Simulation summary

* W (110), bare, benzaldehyde adsorbed, 1.13 nm² cell: transition-state theory on rev-vdW-DF2//r2SCAN+rVV10 (remark: this method missed its lab check on desorption) kB T² d ln k_des/dT for molecular desorption at 250 °C 4.28 eV, lg(k_des/s⁻¹), molecular desorption, T = 150 °C -31.0, lg(k_des/s⁻¹), molecular desorption, T = 250 °C -21.2, lg(k_des/s⁻¹), molecular desorption, T = 350 °C -14.6, lg(k_des/s⁻¹), molecular desorption, T = 450 °C -9.9
* Ru/Rh(100) (single adatom): PBEsol (remark: the same calculation in r2SCAN+rVV10 missed its lab check on metal adatoms; functionals disagree on its spin) ΔE_ads from the free atom (negative = exothermic) -6.207 eV